Calculated properties

Q: What does GGA-PBEsol give for Ti substituting for Si at the coincidence interface of tetragonal WSi2(110) with Ti-terminated TiN(111) (one solute atom per 0.71 nm², matched at 4:9 surface cells, rotated by 0.2°, TiN strained by 1.2% and 0.4%) (remark: not checked against measurements; an idealized interface, with no sites tried inside the TiN)?
A: The segregation energy from a substitutional site in bulk WSi2 (negative if bound) (most stable site) is -0.74 eV.

Q: What does RPBE give for Co on the W site at the (114)[1-10] symmetric tilt grain boundary in C11b WSi2 (one solute atom per 0.82 nm²) (remark: not checked against measurements)?
A: The segregation energy from a substitutional site in bulk WSi2 (negative if bound) (most stable site) is -1.68 eV.